DFT (r2SCAN) run on RhSrCl₆ [R3̄m] finished: total magnetic moment per atom = 0.12 μ_B/atom
LDA+U run on MnZn3Te4 [R3m], spins parallel finished: total magnetic moment per atom = 0.62 μ_B/atom